Computed values

Crystal, Case, Theory, Remark, "E_th (thermochemical, 0 K) [eV]"
"OH⁻ formation from gaseous SiF(OH)₃ by electron-induced ion-pair dissociation, leaving SiF(OH)₂⁺", -, CCSD(T)//ωB97X-D3(BJ), not checked against measurements, 11.58
gas-phase dissociative electron attachment e⁻ + FeCpEt(CO) → FeEt(CO)⁻ + Cp, -, PBE0-D3(BJ)//ωB97X-D3(BJ), not checked against measurements; the double hybrid and the other functionals disagree; a ground state's spin is unsure, 2.04
the gas-phase dissociative ionization e⁻ + HfCl3(OiPr) → HfCl2(OiPr)⁺ + Cl + 2 e⁻, -, PBE0-D3(BJ)//ωB97X-D3(BJ), not checked against measurements, 12.20
gas-phase dissociative ionization e⁻ + IrCp(CNMe) → IrCp + CNMe⁺ + 2 e⁻, CNMe: methyl isocyanide, PBE0-D3(BJ)//ωB97X-D3(BJ), not checked against measurements; a ground state's spin is unsure, 14.28